Simulation summary

the gas-phase oxidative addition RuCl2(CO)2 + HCl → RuHCl3(CO)2
functional: ωB97M-V//ωB97X-D3(BJ)
remark: this method missed its lab check on transition metals' reaction enthalpies
enthalpy of reaction at 298 K: 62.4 kJ mol⁻¹
Gibbs free energy of reaction at 100 °C and 1 bar: 113.7 kJ mol⁻¹
Gibbs free energy of reaction at 200 °C and 1 bar: 127.5 kJ mol⁻¹
Gibbs free energy of reaction at 300 °C and 1 bar: 141.1 kJ mol⁻¹
Gibbs free energy of reaction at 400 °C and 1 bar: 154.6 kJ mol⁻¹

gas-phase reaction Pt(MeCp)(CH3)3 → Pt(CH3)3 + MeCp
functional: optB88-vdW//PBE0-D3(BJ)
remark: not checked against measurements
reaction enthalpy at 298 K: 267.3 kJ mol⁻¹

OsO₄ + H₂ → OsO₂(OH)₂ (addition, gas phase)
functional: ωB97M-V//ωB97X-D3(BJ)
remark: not checked against measurements
enthalpy of reaction at 298 K: -168.4 kJ mol⁻¹
Gibbs free energy of reaction at 100 °C and 1 bar: -133.7 kJ mol⁻¹
Gibbs free energy of reaction at 200 °C and 1 bar: -124.1 kJ mol⁻¹
Gibbs free energy of reaction at 300 °C and 1 bar: -114.4 kJ mol⁻¹
Gibbs free energy of reaction at 400 °C and 1 bar: -104.7 kJ mol⁻¹

gas-phase reaction Ta(CH3O)5 → TaH(CH3O)4 + HCHO
functional: ωB97M-V//PBE0-D3(BJ)
remark: not checked against measurements
reaction enthalpy at 298 K: 213.0 kJ mol⁻¹

gas-phase reaction Si(CH3)3(OC(CF3)(CHC(CF3)(O))) → Si(CH3)3(OC(CF3)(CHCO)) + CF3
functional: PBE0-D3(BJ)
remark: not checked against measurements
reaction enthalpy at 298 K: 322.4 kJ mol⁻¹
reaction entropy change, ΔS_r, at 298 K and 1 bar: 208 J/(mol K)

gas-phase oxidative addition of H₂ to Pt(CH₃)₂(CO) to form PtH₂(CH₃)₂(CO)
functional: CCSD(T)//ωB97X-D3(BJ)
remark: the same calculation in ωB97M-V missed its lab check on transition metals' reaction enthalpies; a species has a lower, rearranged form; strong spin-orbit coupling is left out; a species is a high-lying triplet, not what would really form
enthalpy of reaction at 298 K: 187.6 kJ mol⁻¹

homogeneous gas reaction in which IrH(CO)₄ and AlCl₃ swap ligands to yield IrCl(CO)₄ and AlHCl₂
functional: r2SCAN-D4//ωB97X-D3(BJ)
remark: not checked against measurements
enthalpy of reaction at 298 K: 156.5 kJ mol⁻¹

formation of NiCl and HCl from NiCl₂ and a free H atom via gas-phase abstraction
functional: PW6B95-D3(BJ)//ωB97X-D3(BJ)
remark: the same calculation in ωB97M-V missed its lab check on transition metals' reaction enthalpies
enthalpy of reaction at 298 K: -77.4 kJ mol⁻¹

the gas-phase ligand exchange Pt(CH3)2(CO)2 + SiH2Cl2 → Pt(CH3)Cl(CO)2 + SiH2ClCH3
functional: CCSD(T)//ωB97X-D3(BJ)
remark: not checked against measurements
enthalpy of reaction at 298 K: -9.9 kJ mol⁻¹

the gas-phase ligand exchange SiHCl3 + AlH(CH3)2 → SiH2Cl2 + Al(CH3)2Cl
functional: CCSD(T)//ωB97X-D3(BJ)
remark: not checked against measurements
enthalpy of reaction at 298 K: -80.7 kJ mol⁻¹

homogeneous gas reaction in which SiBr₄ and Al(CH₃)₂Cl swap ligands to yield SiBr₃Cl and Al(CH₃)₂Br
functional: ωB97M-V//ωB97X-D3(BJ)
remark: not checked against measurements
enthalpy of reaction at 298 K: -5.1 kJ mol⁻¹
Gibbs free energy of reaction at 100 °C and 1 bar: -9.7 kJ mol⁻¹
Gibbs free energy of reaction at 200 °C and 1 bar: -11.2 kJ mol⁻¹
Gibbs free energy of reaction at 300 °C and 1 bar: -12.6 kJ mol⁻¹
Gibbs free energy of reaction at 400 °C and 1 bar: -14.1 kJ mol⁻¹

gas-phase reaction RuO4 + Si(CH3)(OSiH3)3 → RuO3(OSi(OSiH3)3)(CH3), second reactant: a molecular model of a methyl; surface modeled: a low-k organosilicate
functional: PBE0-D3(BJ)//ωB97X-D3(BJ)
remark: not checked against measurements; a species has a lower, rearranged form
enthalpy of reaction at 298 K: -15.1 kJ mol⁻¹

gas-phase proton-transfer reaction CuCl + HI → CuI + HCl
functional: ωB97M-V//ωB97X-D3(BJ)
remark: this method missed its lab check on transition metals' reaction enthalpies
enthalpy of reaction at 298 K: -41.0 kJ mol⁻¹
Gibbs free energy of reaction at 100 °C and 1 bar: -40.5 kJ mol⁻¹
Gibbs free energy of reaction at 200 °C and 1 bar: -40.3 kJ mol⁻¹
Gibbs free energy of reaction at 300 °C and 1 bar: -40.2 kJ mol⁻¹
Gibbs free energy of reaction at 400 °C and 1 bar: -40.1 kJ mol⁻¹

gas-phase reaction Te(iPr)2 + NH3 → Te(iPr)(NH2) + C3H8
functional: ωB97M-V//PBE0-D3(BJ)
remark: not checked against measurements
reaction enthalpy at 298 K: 20.8 kJ mol⁻¹
Δ_rG (298 K, 1 bar): 13 kJ mol⁻¹
Δ_rG (500 K, 1 bar): 6 kJ mol⁻¹
Δ_rG (700 K, 1 bar): 0.0 kJ mol⁻¹

gas-phase reaction CH2CHCHCHCCH → CH2CHCCCCH + H2
functional: rev-vdW-DF2//PBE0-D3(BJ)
remark: not checked against measurements
reaction enthalpy at 298 K: 157.3 kJ mol⁻¹

gas-phase proton-transfer reaction SiCl(CH₃)₃ + CH₃OH → SiCl(CH₃)₂(OCH₃) + CH₄
functional: PBE0-D3(BJ)//ωB97X-D3(BJ)
enthalpy of reaction at 298 K: -104.3 kJ mol⁻¹

gas-phase proton-transfer reaction Al(CH₃)₂Cl + H₂O₂ → Al(CH₃)₂(OOH) + HCl
functional: r2SCAN-D4//ωB97X-D3(BJ)
enthalpy of reaction at 298 K: 13.8 kJ mol⁻¹

the gas-phase protolysis CuCl + (CH3)3CNH2 → Cu((CH3)3CNH) + HCl
functional: PBE0-D3(BJ)//ωB97X-D3(BJ)
remark: the same calculation in ωB97M-V missed its lab check on transition metals' reaction enthalpies
enthalpy of reaction at 298 K: 135.5 kJ mol⁻¹

gas-phase reaction cyclo[CH2CH2CH2CH2CH2CH2CHCH] → cyclo[CH2CH2CH2CH2CHCHCHCH] + H2
functional: ωB97M-V//PBE0-D3(BJ)
remark: not checked against measurements
reaction enthalpy at 298 K: 94.1 kJ mol⁻¹

gas-phase reaction GeMe3(NEt2) → GeHMe3 + EtN=CHMe
functional: CCSD(T)//PBE0-D3(BJ)
remark: not checked against measurements
reaction enthalpy at 298 K: 81.8 kJ mol⁻¹

gas-phase reaction Ga(iBu)3 → GaH(iBu)2 + Me2C=CH2
functional: PBE0-D3(BJ)
remark: not checked against measurements
reaction enthalpy at 298 K: 105.1 kJ mol⁻¹
ΔS(298 K, 1 bar) for the reaction: 193 J/(mol K)

the gas-phase oxidative addition Ir(acac)(CO) + H2O → IrH(acac)(OH)(CO), acac: acetylacetonate
functional: ωB97M-V//ωB97X-D3(BJ)
remark: this method missed its lab check on transition metals' reaction enthalpies
enthalpy of reaction at 298 K: -117.1 kJ mol⁻¹
Gibbs free energy of reaction at 100 °C and 1 bar: -60.8 kJ mol⁻¹
Gibbs free energy of reaction at 200 °C and 1 bar: -45.6 kJ mol⁻¹
Gibbs free energy of reaction at 300 °C and 1 bar: -30.6 kJ mol⁻¹
Gibbs free energy of reaction at 400 °C and 1 bar: -15.7 kJ mol⁻¹

gas-phase abstraction Ir(MeCp)(chd) + Cl → Ir(cyclo[C(CH2)CHCHCHCH])(chd) + HCl, chd: 1,3-cyclohexadiene
functional: ωB97M-V//ωB97X-D3(BJ)
remark: this method missed its lab check on transition metals' reaction enthalpies
enthalpy of reaction at 298 K: -42.0 kJ mol⁻¹
Gibbs free energy of reaction at 100 °C and 1 bar: -50.6 kJ mol⁻¹
Gibbs free energy of reaction at 200 °C and 1 bar: -53.2 kJ mol⁻¹
Gibbs free energy of reaction at 300 °C and 1 bar: -55.8 kJ mol⁻¹
Gibbs free energy of reaction at 400 °C and 1 bar: -58.4 kJ mol⁻¹

gas-phase insertion pathway from VCl₄ + SiH₂ to V(SiH₂Cl)Cl₃
functional: ωB97M-V//ωB97X-D3(BJ)
remark: this method missed its lab check on transition metals' reaction enthalpies
enthalpy of reaction at 298 K: -219.9 kJ mol⁻¹
Gibbs free energy of reaction at 100 °C and 1 bar: -166.9 kJ mol⁻¹
Gibbs free energy of reaction at 200 °C and 1 bar: -151.7 kJ mol⁻¹
Gibbs free energy of reaction at 300 °C and 1 bar: -136.3 kJ mol⁻¹
Gibbs free energy of reaction at 400 °C and 1 bar: -120.9 kJ mol⁻¹

gas-phase reaction Ir(CH2CHCH2)(CO)3 → Ir(CH2CHCH2)(CO)2 + CO
functional: r2SCAN-D4//PBE0-D3(BJ)
remark: not checked against measurements
reaction enthalpy at 298 K: 92.9 kJ mol⁻¹

gas-phase ligand exchange Cu(dmap)2 + BH3 → CuH(dmap) + BH2OCH(CH2N(CH3)2)(CH3), dmap: 1-dimethylamino-2-propoxide
functional: ωB97M-V//ωB97X-D3(BJ)
remark: not checked against measurements
enthalpy of reaction at 298 K: -53.2 kJ mol⁻¹
Gibbs free energy of reaction at 100 °C and 1 bar: -66.7 kJ mol⁻¹
Gibbs free energy of reaction at 200 °C and 1 bar: -70.6 kJ mol⁻¹
Gibbs free energy of reaction at 300 °C and 1 bar: -74.5 kJ mol⁻¹
Gibbs free energy of reaction at 400 °C and 1 bar: -78.3 kJ mol⁻¹

gas-phase reaction Sr(Me-amd)2 + H2O → Sr(OH)(Me-amd) + HMe-amd, Me-amd: N,N'-dimethylacetamidinato
functional: ωB97M-V//PBE0-D3(BJ)
remark: not checked against measurements
reaction enthalpy at 298 K: 32.0 kJ mol⁻¹
Δ_rG (298 K, 1 bar): 18 kJ mol⁻¹
Δ_rG (500 K, 1 bar): 7 kJ mol⁻¹
Δ_rG (700 K, 1 bar): -4 kJ mol⁻¹

gas-phase reaction ZnMe(NEt2) → ZnMe(NHEt) + C2H4
functional: CCSD(T)//PBE0-D3(BJ)
remark: not checked against measurements
reaction enthalpy at 298 K: 81.7 kJ mol⁻¹

gas-phase reaction Si(CH3)3(OH) → Si(CH3)2(O) + CH4
functional: optB88-vdW//PBE0-D3(BJ)
remark: not checked against measurements
reaction enthalpy at 298 K: 139.0 kJ mol⁻¹

the gas-phase silylation MoOCl4 + SiHCl3 → MoO(SiCl3)Cl3 + HCl
functional: r2SCAN-D4//ωB97X-D3(BJ)
remark: not checked against measurements
enthalpy of reaction at 298 K: 57.3 kJ mol⁻¹

gas-phase abstraction reaction of RuCl₄ with SiH₃ to give RuCl₃ and SiH₃Cl
functional: r2SCAN-D4//ωB97X-D3(BJ)
remark: the same calculation in ωB97M-V missed its lab check on transition metals' reaction enthalpies; a ground state's spin is unsure
enthalpy of reaction at 298 K: -192.0 kJ mol⁻¹

the gas-phase reaction SiBr3CH3 → SiBr2CH3 + Br
functional: CCSD(T)//PBE0-D3(BJ)
remark: not checked against measurements
reaction enthalpy at 298 K: 385.1 kJ mol⁻¹